| Compound | Symmetry | System | Functional | Result |
|---|---|---|---|---|
| tetragonal Ba$_{4}$SnS$_{4}$F$_{4}$ | I-42m, #121 | - | DFT (r2SCAN) | net magnetization 0.00 μB/atom |
| orthorhombic SrSi$_{2}$B$_{2}$O$_{8}$ | Pnma, #62 | - | r2SCAN+rVV10 | computed energy band gap 6.25 eV |
| rhombohedral TlTaCl$_{6}$ | R-3, #148 | start: HSE06 | G0W0@HSE06 with spin-orbit coupling | computed energy band gap 4.91 eV |
| LiZn4P3 | Cm | - | DFT (r2SCAN) | CBM effective mass 0.25 m0 |
| orthorhombic Ba$_{2}$Rh$_{5}$B$_{4}$ | Fmmm, #69 | - | DFT (r2SCAN) | E$_{form}$ -0.54 eV per atom |
| monoclinic InGa$_{5}$B$_{2}$O$_{12}$ | P2$_{1}$/m, #11 | - | DFT (r2SCAN) | electron DOS mass 0.33 m0; electron effective mass in the lightest direction 0.32 m0; m*$_{e}$ along the heaviest axis 0.35 m0; splitting between the lowest and next conduction bands at the conduction band minimum 2.40 eV; hole DOS mass 8.51 m0; effective hole mass m$_{h}$* along the direction of smallest mass 2.11 m0 |
| rhombohedral GaBN$_{2}$ | R-3m, #166 | - | hybrid DFT (HSE06) | computed energy band gap 2.93 eV |
| Li3AlF6 | Pna21 | - | DFT (r2SCAN) | ρ 2.87 g/cm^3; decomposition energy ΔE$_{d}$ (compound minus competing phases) -22 meV per atom; cohesive energy per atom 4.83 eV per atom |
| rhombohedral TlAgCdSe$_{2}$ | R3m, #160 | - | r2SCAN+rVV10 | E$_{form}$ -0.42 eV per atom |
| orthorhombic Ca$_{3}$Pt | Cmcm, #63 | wavelength: 633, thickness: 10 | DFT (r2SCAN) | C* value in CIELAB colour space 10; solar absorptivity of a planar surface 38 %; T$_{vis}$ (daylight, 10 nm thick film) 44 %; hyperbolic window width ΔE 0.00 eV; reflectance contrast between polarisations at 633 nm 19 points; ⟨σ$_{abs}$⟩/V over the 400–700 nm band for a small sphere in H₂O 44.2 μm² per μm³ |
| tetragonal ordered Na$_{2.5}$Li$_{0.5}$Bi | P4/mmm, #123 | - | r2SCAN+rVV10 | cell volume per atom 26.2 Å³/atom |
| tetragonal RuCu$_{2}$Be$_{3}$ | P4/mmm, #123 | - | DFT (r2SCAN) | ρ 7.07 g/cm^3; decomposition energy ΔE$_{d}$ (compound minus competing phases) 119 meV per atom; cohesive energy per atom 4.39 eV per atom; electronic DOS g(E$_{F}$) 0.44 per eV per atom |
| TeI2 | C2/m | - | an independent-particle absorption spectrum (r2SCAN+rVV10, shifted to HSE06's gap) | Δn at 589 nm 2.485; n(589 nm) 3.66; computed offset of the absorption edge above E$_{g}$ 0.38 eV |
| monoclinic Hg$_{2}$IF$_{3}$ | Cm, #8 | - | r2SCAN+D4 | net magnetization 0.00 μB/atom |
| Na2Zn(N3)4 | I-42m | - | HSE06, on the structure from r2SCAN | optical dielectric constant ε$_{∞}$ calculated with HSE06 2.53 |
| orthorhombic TlIn$_{3}$I$_{2}$Br$_{2}$ | Pmm2, #25 | - | r2SCAN with spin-orbit coupling | valley splitting Δ$_{v}$ of the valence band edge at the r²SCAN level 0.000 meV |